[rev-vdW-DF2 with HSE06 band edges] tetragonal lead titanium oxide (P4mm), Ag at an interstitial site, using elemental reference phases for the atomic chemical potentials (remark: a lower state may be missing; not checked against measurements): energy of defect formation with the Fermi level at the gap centre = 3.35 eV, stable charge state q at midgap E_F = 1 e
[DD-PBE0 on r2SCAN+rVV10 geometries] SrZrO3 perovskite with 2 Ta on Zr sites and 1 strontium vacancy per 8 f.u., most favorable arrangement found, P1 symmetry, no external stress (remark: not checked against measurements): computed band-gap energy = 5.34 eV
[optB86b-vdW] 5-layer stack of H-MoTe2 in AbA BcB AbA BcB CaC stacking, stacking sequence read from the bottom up, capital letters denote anions (remark: not checked against measurements): VBM relative to the vacuum level above = -5.026 eV, conduction band minimum relative to the top vacuum level = -4.193 eV
[PBEsol ΔSCF on r2SCAN geometries] baddeleyite (zirconium oxide), complex formed by F incorporated on the O sublattice and Ga incorporated on the Zr sublattice, charge -2, on the O site with 3 Zr at 2.05 to 2.16 Å, atom: Zr with 6 O at 2.05 to 2.25 Å and 1 F at 2.21 Å, 2.2 Å from the defect (remark: such values missed their lab check, which had only other elements; less sure, as charge may have moved towards the hole): Zr 3d XPS chemical shift relative to the defect-free host = -0.62 eV
[HSE06 ΔSCF on r2SCAN+rVV10 geometries] bare h-La2O3(0001), surface O atom (bonded to 4 La; 0.8 Å below the adsorbate-free surface's top heavy atom; one of 2 alike) beside reacted NF3 (split into NO (with O from the slab, on La and O) and 3 × F (on La)), surface coverage 0.83 nm⁻² (remark: its lab check passed, but had no case like this; the substrate's O line converged slowly; other products may be lower; a little less sure, as it converged slowly): O 1s CLS relative to the substrate component = 0.01 eV
[r2SCAN+rVV10] Ge(111) with one F on each top Ge atom, etch step (*Ge)2GeF2 + Br2(g) → (*Ge)GeBrF2 + *GeBr (Br2 breaking the Ge-Ge back bond; once the site has reacted with 1 F2), 1.25 nm^2 surface supercell (remark: not checked against measurements; a ligand bridges two atoms, which the equation doesn't show; an adsorbed atom starts beneath the surface; other bonds change too): energy of the product relative to the separated reactants = -1.07 eV
[RPBE//r2SCAN+rVV10] otherwise clean GaAs(111)A-2x2, reaction Cl* + H* → HCl(g) (recombinative desorption) at two bonded surface atoms (Ga-Cl and As-H), periodic surface cell, 1.66 nm² (remark: not checked against measurements): reaction energy with products at infinite separation = 0.57 eV, reaction energy to the adsorbed products, before desorption = 0.60 eV, product desorption energy = -0.03 eV
[r2SCAN meta-GGA] Zn on the Si site at the (011) twin boundary in C54 TiSi2, boundary solute density of one atom per 1.13 nm², a, b and c assigned from shortest to longest axis (remark: not checked against measurements; the fracture surfaces are metastable): Δ(2γ_int) per solute atom in the Rice-Wang model, solute at its most stable site on either fracture surface (negative = embrittling) = -0.92 eV, Δ(2γ_int), solute at its most stable site on either fracture surface = -0.13 J/m², E(solute at its most stable site on either fracture surface) − E(solute substituted in bulk TiSi2) = -1.12 eV
[r2SCAN meta-GGA] ZrSi2 (Cmcm), dissolved Cu, rich limits set by the pure elements or spontaneous vacancies, ignoring other compounds (remark: not checked against measurements): activation energy for interstitial diffusion at equilibrium under Zr-rich conditions, referenced to the most stable site = 3.64 eV, activation energy for interstitial diffusion at equilibrium under Si-rich conditions, referenced to the most stable site = 2.85 eV
[r2SCAN+rVV10] RuCp2 on bare GaP(110), associative (non-dissociative) adsorption at 0.80 nm⁻²: total Bader charge summed over the adsorbate atoms, net of nuclear charge = 0.06 e, vacuum level shift ΔE_vac due to adsorption = -0.81 eV
[HSE06-D3(BJ)//r2SCAN+rVV10 with a CCSD(T) cluster correction] α-cristobalite SiO2(101) surface with 4.9 single silanol groups/nm², reaction Ge-O-H* + InMe3 → Ge-O-InMe2* + CH4 (next cycle's ligand exchange; following O-H* + GeCl4 → O-GeCl3* + HCl and then O-GeCl3* + H2O → O-GeCl2(OH)* + HCl and then O-GeCl2(OH)* + H2O → O-GeCl(OH)2* + HCl and then O-GeCl(OH)2* + H2O → O-Ge(OH)3* + HCl; the grafted Ge is bonded to one O of the surface), slab area 1.63 nm² per cell (remark: not checked against measurements): E_ads before reaction (negative = bound) = -0.94 eV, reaction energy after byproduct desorption, relative to the separated reactants = -1.66 eV, reaction energy from isolated reactants to adsorbed products (before desorption) = -1.81 eV, gaseous product desorption energy = 0.15 eV
[r2SCAN meta-GGA] amorphous In-Ga oxide (In:Ga = 1:2), O atom (bonded to 1 In and 2 Ga at 1.88 to 2.15 Å), defect-free, quenched sample 3 (remark: such values missed their lab check; a learned potential made the glass; the sign means little, as η is near 1): ¹⁷O quadrupole coupling C_Q (eQV_zz/h) = -5.02 MHz, EFG asymmetry parameter η = 1